| formula | space group | theory | remark | enthalpy of formation [eV per atom] |
|---|---|---|---|---|
| PNS | I212121, no. 24 | r2SCAN | - | -0.22 |
| magnesium aluminum gallium oxide (Mg3AlGaO6) | R3m, no. 160 | PBEsol | - | -2.51 |
| calcium zinc gallium nitride (CaZn2Ga2N4) | Cm, no. 8 | PET-OMat-S (machine-learned potential) | - | -0.37 |
| indium gallium phosphide (In3Ga4P7) | R3m, no. 160 | vdW-DF-C09 | doubtful: it includes the strain energy of another functional's geometry | -0.25 |
| Rh-Cu-Al compound RhCu2Al3 | P4/mmm, no. 123 | vdW-DF-C09 | - | -0.48 |
| AlInGaBSb2As2 | Pm, no. 6 | PET-MAD-S 1.6 (machine-learned potential) | - | -0.09 |
| rubidium tin mercury telluride (Rb2SnHg2Te4) | C2/m, no. 12 | PBEsol | - | -0.51 |
| CuAg7P4 | P-43m | r2SCAN | - | 0.16 |
| Hf-Pt-Cu compound Hf4PtCu | P4/mmm, no. 123 | TM | - | -0.42 |
| Hg3Mn3Se4Te2 | P3m1, no. 156 | r2SCAN+rVV10 | not the ground state | -0.45 |
| lanthanum palladium zinc silicide (LaPdZn2Si) | I4mm, no. 107 | MACE-MPA-0 (machine-learned potential) | - | -0.62 |
| Sr4CaTe5 | I4/mmm | PBEsol | - | -1.72 |